- CaSn2Ge2 (P-3m1): PBEsol product of resistivity and electron mean free path along the c direction 35.53 10⁻¹⁶ Ω m²
- tetragonal IrO2 (P42/mnm): PBEsol product of resistivity and electron mean free path along the c direction 15.54 10⁻¹⁶ Ω m²
- tetragonal NbSiAs (P4/nmm), -2.4% biaxial strain parallel to (001): PBEsol product of resistivity and electron mean free path along the c direction 79.12 10⁻¹⁶ Ω m², energy difference ΔE with respect to the unstrained lattice 22.07 meV per atom, mean biaxial stress (tension positive) -9.671 GPa
- hcp Mg (P63/mmc): AM05 product of resistivity and electron mean free path along the c direction 8.810 10⁻¹⁶ Ω m²
- C15 HfW2 (Fd-3m), -1% uniaxial strain along [111]: PBEsol product of resistivity and electron mean free path along the c direction 14.35 10⁻¹⁶ Ω m², energy difference ΔE with respect to the unstrained lattice 1.570 meV per atom, σ (uniaxial, tension positive) -2.798 GPa
- tetragonal ZrS (P4/nmm): r2SCAN product of resistivity and electron mean free path along the c direction 25.98 10⁻¹⁶ Ω m²
- Zr2Ga (I4/mcm): r2SCAN product of resistivity and electron mean free path along the c direction 9.009 10⁻¹⁶ Ω m²
- tetragonal TiTaSi2 (P4/mmm): r2SCAN product of resistivity and electron mean free path along the c direction 8.972 10⁻¹⁶ Ω m²
- AlB2-type HfB2 (P6/mmm): r2SCAN product of resistivity and electron mean free path along the c direction 23.79 10⁻¹⁶ Ω m²
- CaPt5 (P6/mmm): PBEsol product of resistivity and electron mean free path along the c direction 8.611 10⁻¹⁶ Ω m²
- delta-Al3Ni2 (P-3m1): r2SCAN product of resistivity and electron mean free path along the c direction 21.01 10⁻¹⁶ Ω m²
- tetragonal WSiAs (P4/nmm): r2SCAN product of resistivity and electron mean free path along the c direction 16.79 10⁻¹⁶ Ω m²
- breithauptite (NiSb), at 15 gigapascals: PBEsol product of resistivity and electron mean free path along the c direction 10.36 10⁻¹⁶ Ω m²
- rhombohedral Ag2Cd (R-3m): r2SCAN product of resistivity and electron mean free path along the c direction 9.930 10⁻¹⁶ Ω m²
- trigonal AgCuSn3 (P3m1): PBEsol product of resistivity and electron mean free path along the c direction 7.956 10⁻¹⁶ Ω m²
- hexagonal CaCu5 (P6/mmm): r2SCAN product of resistivity and electron mean free path along the c direction 6.527 10⁻¹⁶ Ω m²